- V-W-Sn compound V4WSn (Cmmm): r2SCAN meta-GGA mean nearest-neighbour (NN) distance of tungsten for a coordination number of 8 2.688 angstrom